Computed values

alpha-quartz SiO2 in P3221, F on O's site next to S on O's site, charge 0, spin 1/2, about C1 symmetry, nucleus: O with 2 Si at 1.62 to 1.64 Å, 1.64 Å from the atom with the most spin by PBEsol on HSE06 geometries (remark: this charge is never the stable one) => isotropic ¹⁷O hyperfine coupling a -34.7 MHz, axial ¹⁷O hyperfine coupling b (A∥ = a + 2b) -10.4 MHz, quadrupole coupling eQVzz/h of ¹⁷O -4.44 MHz, net spin on the atom (in its Voronoi cell) 0.066 electrons
HZO (HfZrO₄) in Pc, tantalum–strontium defect pair (Ta_Hf–Sr_Hf), polar orthorhombic phase, Hf and Zr in alternate (001) planes, charge -2, spin 1/2, about C1 symmetry, nucleus: O with 1 Ta at 2.04 Å, 1 Zr at 2.13 Å and 1 Hf at 2.14 Å, 2.04 Å from the atom with the most spin by r²SCAN on HSE06 geometries (remark: in a test radical the isotropic part was over 25% off the all-electron value) => isotropic ¹⁷O hyperfine coupling a -0.20 MHz, axial ¹⁷O hyperfine coupling b (A∥ = a + 2b) -3.22 MHz
HfO2 in Pca21, In on Hf's site, charge 0, spin 1/2, about C1 symmetry, nucleus: O with 2 Hf at 2.04 to 2.14 Å, 1 O at 2.32 Å and 1 In at 2.47 Å, with the most spin by DD-PBE0 on HSE06 geometries (remark: a lower, rearranged state exists; the electron may be partly the host's own) => isotropic ¹⁷O hyperfine coupling a -39.5 MHz, axial ¹⁷O hyperfine coupling b (A∥ = a + 2b) -83.4 MHz, quadrupole coupling eQVzz/h of ¹⁷O -9.34 MHz, net spin on the atom (in its Voronoi cell) 0.525 electrons
wurtzite AlN in P63mc, Mg on Al's site next to O on N's site, charge +1, spin 1/2, about Cs symmetry, nucleus: O with 3 Al at 1.89 to 1.93 Å and 1 Mg at 2.02 Å, part of the defect, 3.36 Å from the atom with the most spin by r²SCAN on HSE06 geometries (remark: in a test radical the isotropic part was over 25% off the all-electron value) => isotropic ¹⁷O hyperfine coupling a 0.89 MHz, axial ¹⁷O hyperfine coupling b (A∥ = a + 2b) -0.51 MHz
monoclinic zirconia in P2₁/c, substitutional titanium impurity at the zirconium site, charge -1, spin 1/2, about C1 symmetry, nucleus: O with 3 Zr at 2.13 to 2.23 Å and 1 Ti at 2.18 Å, 2.18 Å from the atom with the most spin by r²SCAN on HSE06 geometries (remark: in a test radical the isotropic part was over 25% off the all-electron value) => isotropic ¹⁷O hyperfine coupling a -0.43 MHz, axial ¹⁷O hyperfine coupling b (A∥ = a + 2b) -2.33 MHz
zinc oxide (ZnO), lithium–silver defect pair (Li_Zn–Ag_Zn), charge -1, spin 1/2, about Cs symmetry, nucleus: O with 3 Zn at 1.93 to 1.97 Å and 1 Ag at 2.09 Å, 2.09 Å from the atom with the most spin by DD-PBE0 on HSE06 geometries => isotropic ¹⁷O hyperfine coupling a -14.0 MHz, axial ¹⁷O hyperfine coupling b (A∥ = a + 2b) -17.0 MHz, quadrupole coupling eQVzz/h of ¹⁷O -0.90 MHz, net spin on the atom (in its Voronoi cell) 0.097 electrons
alpha-alumina in R3̄c, substitutional platinum impurity at the aluminum site, charge +2, spin 1/2, about C1 symmetry, nucleus: O with 3 Al at 1.89 to 2.18 Å and 1 Pt at 1.90 Å, 1.9 Å from the atom with the most spin by PBEsol on HSE06 geometries => isotropic ¹⁷O hyperfine coupling a -11.5 MHz, axial ¹⁷O hyperfine coupling b (A∥ = a + 2b) -39.0 MHz, quadrupole coupling eQVzz/h of ¹⁷O 4.98 MHz, net spin on the atom (in its Voronoi cell) 0.238 electrons
rutile (titanium dioxide), substitutional chromium impurity at the titanium site, charge +1, spin 1/2, about C1 symmetry, nucleus: O with 1 Cr at 1.90 Å and 2 Ti at 1.92 to 2.07 Å, 1.9 Å from the atom with the most spin by r²SCAN on HSE06 geometries (remark: in a test radical the isotropic part was over 25% off the all-electron value) => isotropic ¹⁷O hyperfine coupling a 1.12 MHz, axial ¹⁷O hyperfine coupling b (A∥ = a + 2b) -5.55 MHz
C-type yttrium oxide, zirconium–hafnium defect pair (Zr_Y–Hf_Y), charge +1, spin 1/2, on the Y site with 6 O at a mean 2.28 Å and the Y site with 6 O at a mean 2.28 Å, about C1 symmetry, nucleus: O with 1 Hf at 2.09 Å, 1 Zr at 2.21 Å and 2 Y at 2.37 to 2.44 Å, 2.21 Å from the atom with the most spin by r²SCAN on HSE06 geometries (remark: in a test radical the isotropic part was over 25% off the all-electron value) => isotropic ¹⁷O hyperfine coupling a -17.0 MHz, axial ¹⁷O hyperfine coupling b (A∥ = a + 2b) -4.30 MHz
monoclinic IGZO (InGaZnO₄) in P2/m, substitutional vanadium impurity at the gallium site, Ga and Zn ordered in rows, charge 0, spin 1, about Cs symmetry, nucleus: O with 1 V at 1.89 Å, 2 Zn at 1.98 Å and 1 Ga at 2.15 Å, 1.89 Å from the atom with the most spin by PBEsol on HSE06 geometries => isotropic ¹⁷O hyperfine coupling a 1.32 MHz, axial ¹⁷O hyperfine coupling b (A∥ = a + 2b) -2.44 MHz, quadrupole coupling eQVzz/h of ¹⁷O 2.44 MHz, net spin on the atom (in its Voronoi cell) 0.012 electrons
ZrSiO4 in I41/amd, F on O's site next to F on O's site, charge +1, spin 1/2, about C2 symmetry, nucleus: O with 1 Si at 1.63 Å and 2 Zr at 2.14 to 2.25 Å, 4.28 Å from the atom with the most spin, mean of 2 alike by PBEsol on HSE06 geometries (remark: this charge is never the stable one) => isotropic ¹⁷O hyperfine coupling a -1.63 MHz, axial ¹⁷O hyperfine coupling b (A∥ = a + 2b) -0.09 MHz, quadrupole coupling eQVzz/h of ¹⁷O -2.48 MHz, net spin on the atom (in its Voronoi cell) 0.001 electrons
β-gallium oxide in C2/m, iron–chlorine defect pair (Fe_Ga–Cl_O), charge +1, spin 5/2, on the O site with 3 Ga at a mean 1.91 Å and the Ga site with 6 O at a mean 2.00 Å, about C1 symmetry, nucleus: O with 2 Ga at 1.84 to 1.85 Å and 1 Fe at 1.93 Å, 1.93 Å from the atom with the most spin by DD-PBE0 on HSE06 geometries => isotropic ¹⁷O hyperfine coupling a -15.6 MHz, axial ¹⁷O hyperfine coupling b (A∥ = a + 2b) 1.75 MHz, quadrupole coupling eQVzz/h of ¹⁷O 5.72 MHz, net spin on the atom (in its Voronoi cell) 0.127 electrons